First-principles data

Calculations on the (1 1 0) face of monoclinic Nb6C5 (9.0-Å-thick slab) with DFT (PBEsol) yield a mean distance to the nearest neighbour of 2.078 Å, a distance between the film's outermost nuclei of 7.957 Å and a shortest distance between two atoms of 2.017 Å.
Calculations on the (0 1 0) face of In3GaSb4 (space group Cm, No. 8) (4.6-Å-thick slab) with DFT (PBE) yield a mean distance to the nearest neighbour of 2.748 Å, a distance between the film's outermost nuclei of 3.246 Å and a shortest distance between two atoms of 2.645 Å.
Calculations on the (1 0 0) face of Pd2Ni5 (space group C2/m, No. 12) (8.0-Å-thick slab) with DFT (PBEsol) yield a mean distance to the nearest neighbour of 2.448 Å, a distance between the film's outermost nuclei of 7.030 Å and a shortest distance between two atoms of 2.405 Å.
With DFT (PBEsol), we obtain for a (110)-oriented film of CoCuAl2 (~10 Å thick, outermost Al replaced by Sn) a mean distance to the nearest neighbour of 2.461 Å, a height between the outermost atoms of 9.076 Å and a distance from a replaced site to the nearest atom of the rest of the film of 2.554 Å.
With r2SCAN meta-GGA, we obtain for the (1 0 0) face of B3NP2 (space group Imm2, No. 44) (9.0-Å-thick slab) a mean distance to the nearest neighbour of 1.668 Å, a distance between the film's outermost nuclei of 7.879 Å and a shortest distance between two atoms of 1.450 Å.
With DFT (PBEsol), we obtain for the (1 1 0) face of AlN (space group F-43m, No. 216) (4.6-Å-thick slab) a mean distance to the nearest neighbour of 1.823 Å, a distance between the film's outermost nuclei of 3.100 Å and a shortest distance between two atoms of 1.791 Å.
Calculations on the (1 1 0) face of CsCl-type CoAl (10.1-Å-thick slab) with DFT (PBE) yield a mean distance to the nearest neighbour of 2.439 Å, a distance between the film's outermost nuclei of 8.273 Å and a shortest distance between two atoms of 2.399 Å.
With DFT (PBEsol), we obtain for the (1 0 0) face of Hg2In (space group I4/mmm, No. 139) (9.2-Å-thick slab) a mean distance to the nearest neighbour of 3.134 Å, a distance between the film's outermost nuclei of 7.503 Å and a shortest distance between two atoms of 3.122 Å.
With DFT-LDA, we obtain for the (0 1 0) face of Ge2Sb2Se5 (space group Cm, No. 8) (8.4-Å-thick slab) a mean distance to the nearest neighbour of 2.597 Å, a distance between the film's outermost nuclei of 5.691 Å and a shortest distance between two atoms of 2.506 Å.
With DFT (PBEsol), we obtain for the (11-20) surface of wurtzite ZnSe (space group P63mc) (11.9 Å film) a mean distance to the nearest neighbour of 2.402 Å, a distance between the film's outermost nuclei of 10.27 Å and a shortest distance between two atoms of 2.364 Å.
Calculations on the (1 1 0) face of CsCl-type VFe (12.0-Å-thick slab) with DFT (PBEsol) yield a mean distance to the nearest neighbour of 2.401 Å, a distance between the film's outermost nuclei of 10.15 Å and a shortest distance between two atoms of 2.284 Å.
Calculations on the (001) surface of SnGeO4 (space group P-421m) (12.2 Å film) with DFT (PBEsol) yield a mean distance to the nearest neighbour of 1.936 Å, a distance between the film's outermost nuclei of 10.82 Å and a shortest distance between two atoms of 1.878 Å.
With r2SCAN meta-GGA, we obtain for the (0 1 0) face of In3Ga3Sb2As4 (space group Cm, No. 8) (6.4-Å-thick slab) a mean distance to the nearest neighbour of 2.536 Å, a distance between the film's outermost nuclei of 4.908 Å and a shortest distance between two atoms of 2.440 Å.
Calculations on a 2D slab of In3GaSe4 (space group Pm, No. 6) (thickness of 2 layers) with PBE+D3(BJ) yield a mean distance to the nearest neighbour of 2.588 Å, a height between the outermost atoms of 13.60 Å and a mean spacing of the layers of 8.238 Å.
Calculations on the (11-20) face of MgBi (space group P-6m2, No. 187) (3.6-Å-thick slab) with DFT (PBEsol) yield a mean distance to the nearest neighbour of 2.913 Å, a distance between the film's outermost nuclei of 1.361 Å and a shortest distance between two atoms of 2.913 Å.
Calculations on the (1 0 0) face of IrPtO4 (space group P-421m, No. 113) (6.9-Å-thick slab) with DFT (PBE) yield a mean distance to the nearest neighbour of 1.965 Å, a distance between the film's outermost nuclei of 6.715 Å and a shortest distance between two atoms of 1.929 Å.
Calculations on the (0 1 0) face of TaWGe2Si2 (space group Amm2, No. 38) (4.6-Å-thick slab) with DFT (PBEsol) yield a mean distance to the nearest neighbour of 2.574 Å, a distance between the film's outermost nuclei of 3.080 Å and a shortest distance between two atoms of 2.522 Å.
With r2SCAN+D3(BJ), we obtain for a 2D slab of HfPtS2Se2 (space group Pm, No. 6) (1 monolayer) a mean distance to the nearest neighbour of 2.470 Å, a height between the outermost atoms of 3.205 Å, a lattice constant a of 3.645 Å and a lattice constant b of 6.026 Å.
Calculations on the (110) surface of MnPtSb (space group F-43m) (4.3 Å film) with DFT (PBEsol) yield a mean distance to the nearest neighbour of 2.539 Å, a distance between the film's outermost nuclei of 2.509 Å and a shortest distance between two atoms of 2.486 Å.
With DFT (PBEsol), we obtain for the (1 0 0) face of RuCuAl4 (space group I422, No. 97) (8.9-Å-thick slab) a mean distance to the nearest neighbour of 2.506 Å, a distance between the film's outermost nuclei of 7.393 Å and a shortest distance between two atoms of 2.482 Å.
Calculations on the (1 1 0) face of Mo5As4 (space group I4/m, No. 87) (13.5-Å-thick slab) with DFT (PBEsol) yield a mean distance to the nearest neighbour of 2.508 Å, a distance between the film's outermost nuclei of 11.56 Å and a shortest distance between two atoms of 2.471 Å.
With DFT (PBE), we obtain for the (1 1 0) face of YScN2 (space group P4/mmm, No. 123) (21.3-Å-thick slab) a mean distance to the nearest neighbour of 2.302 Å, a distance between the film's outermost nuclei of 19.03 Å and a shortest distance between two atoms of 2.144 Å.
With DFT (PBEsol), we obtain for a 2D slab of In2GaSb3Te9 a mean distance to the nearest neighbour of 2.896 Å, a height between the outermost atoms of 7.025 Å, a lattice constant a of 7.251 Å, a mean distance from In to its 6 nearest neighbours of 2.980 Å and a mean distance from Ga to its 6 nearest neighbours of 2.874 Å.
With PBE+D3(BJ), we obtain for a 2D slab of CaAsTe3 (space group R-3, No. 148) (thickness of 3 layers) a mean distance to the nearest neighbour of 2.695 Å, a height between the outermost atoms of 18.18 Å and a mean spacing of the layers of 7.158 Å.